DFT results

Zn2IrSr3 (Pnma); r2SCAN meta-GGA; PDOS(EF) of strontium 4d orbitals per eV per atom of Sr: 0.59; PDOS(EF) of iridium 5d orbitals per eV per atom of Ir: 0.44; PDOS(EF) of zinc 3d orbitals per eV per atom of Zn: 0.009
RuLiO4 (Cmcm); r2SCAN meta-GGA; PDOS(EF) of ruthenium 4d orbitals per eV per atom of Ru: 1.42; PDOS(EF) of oxygen 2p orbitals per eV per atom of O: 0.58
Ag3MgCa2 (P-3m1); r2SCAN meta-GGA; PDOS(EF) of calcium 3d orbitals per eV per atom of Ca: 0.59; PDOS(EF) of silver 4d orbitals per eV per atom of Ag: 0.027
Ru5MgY2B2 (P4/mbm); r2SCAN meta-GGA; PDOS(EF) of yttrium 4d orbitals per eV per atom of Y: 0.36; PDOS(EF) of ruthenium 4d orbitals per eV per atom of Ru: 1.35; PDOS(EF) of boron 2p orbitals per eV per atom of B: 0.27